First-principles data

## Zr3C2O (C2/m), (010) surface, 4.9 Å film
BEEF-vdW results
electron work function: 3.2 eV

## Ru5Si4Ta(101) surface (P4/mmm), 11.4 Å film
DFT (r2SCAN) results
electron work function: 4.5 eV

## IrNiSi(100) surface (P4/nmm), 12.2 Å film
DFT (PBEsol) results
electron work function: 5.2 eV

## AlPd2Zr3(110) surface (P4/mmm), 8.5 Å film
DFT (PBEsol) results
electron work function: 3.9 eV

## MoTa2W4(010) surface (Cm), 11.2 Å film
vdW-DF-C09 results
electron work function: 4.5 eV

## Ni3Si4(11-20) surface (R-3m), 9.0 Å film
DFT (LDA) results
electron work function: 5.1 eV

## Ca2InIr2, (100)-oriented slab, about 10 Å thick (on the ordered crystal's own axes)
DFT (LDA) results
electron work function: 2.6 eV

## Sr2CaAu (Pnma), (010) surface, 10.3 Å film
DFT (PBEsol) results
electron work function: 2.6 eV